[HSE06 ΔSCF on r²SCAN+rVV10 geometries] ZnO(101̄0) (wurtzite), fluorinated, 11.9 F per square nanometre, surface Zn atom (bonded to 2 F and O, and to C of the adsorbate; 1.2 Å below the adsorbate-free surface's top heavy atom) beside reacted AlMe2Cl (split into C2H6Al (on F, O and Zn) and Cl (on Zn)), coverage 0.75 × 10¹⁴ cm⁻² (remark: its lab check passed, but had no case like this; the surface is metastable, as it has a lower form; other products may be lower): EB(Zn 2p3/2) − EB(substrate Zn 2p3/2) = 0.35 eV